| crystal | space group | system | theory | remark | result |
|---|---|---|---|---|---|
| Si5C | No. 12 | V_Si (q = 0) center (site 3 of 5), supercell of 24 atoms, under carbon-rich conditions | RPBE | - | defect formation energy 2.77 eV |
| Hg2PbSnS4 | Cmmm | - | DFT-PBEsol | - | calculated band gap 0.00 eV |
| RuCoSi2 | P21 | (001) surface, 9.1 Å film | SevenNet-l3i5 (machine-learned potential) | - | surface energy 1.63 J/m² |
| Ti2GeSi3 | C2 | (100) surface, 8.4 Å film | vdW-DF-cx | - | work function 4.34 eV |
| RuCoRh | P3m1 | - | WC | doubtful: it includes the strain energy of another functional's geometry | energy of mixing from RuCo2 and RuRh2 in the P-3m1 structure 20.48 meV/atom |
| niobium monoxide | No. 221 | V_O (q = 0) center, calculated in a cell of 24 atoms | DFT (r2SCAN) | - | mean outward shift of the defect site's first shell of neighbours -0.091 Å; largest shift of a host atom 0.091 Å |
| Ba2LaTaO6 | No. 12 | (010) surface plane, 12.1 Å thin film | DFT-PBEsol | - | surface energy 1.08 J/m² |
| Na4Mg4Sb3P | No. 8 | - | MACE-MPA-0 (machine-learned potential) | - | volume 31.0 Å³ per atom |